Calculated properties

When a C dangling bond (backed by three C, a C on a Si site of the top layer) with As in place of the C near the interface of SiO2 on the polar faces of 4H-SiC (model 4) (1.1 Å from the SiO2/4H-SiC(0001) Si-face interface (interface 1), on the 4H-SiC side) is calculated with DFT-HSE06 (remark: one site in one model), the total spin magnetic moment (q = +1) is 1 μ_B, the nearest-neighbor distance of the As atom, to C, charge state +1 is 1.922 Å, the IAO charge of the As atom, charge state +1 is 0.97 e and the largest atomic Hirshfeld spin population, on As, charge state +1 is 0.51 μ_B.